DFT results

| crystal | symmetry | system | functional | result |
|---|---|---|---|---|
| monoclinic Pt2Ni3(001) slab | C2/m, #12 | 12.6-Å-thick slab | vdW-DF-cx | workfunction 4.48 eV |
| tetragonal KIn4 | I4/mmm, #139 | hafnium on the potassium site (HfK), sublattice concentration 1/5 | DFT (r2SCAN) | density of states within about 0.4 eV of the Fermi energy 0.408 states/eV per atom |